DFT results

r2SCAN+rVV10, averaged at 300 K gives ScGaO₃ in C2/m an average hole effective mass of 3.00 m₀.
r2SCAN meta-GGA predicts that CaCoGeH in P4/nmm has a ρ of 4.78 g/cm^3, a ΔE vs. competing phases of 36 meV atom⁻¹, a cohesion energy of 3.72 eV per atom and a DOS at the Fermi level of 0.28 per eV per atom.
DFT (PBEsol) predicts that the (010) surface plane of TiTa₂C₃ in Immm has an electron work function of 3.67 eV.
revTPSS predicts that Sc₄CN in C2/m has a ρ of 3.44 g/cm^3 and a DOS at the Fermi level of 0.48 per eV per atom.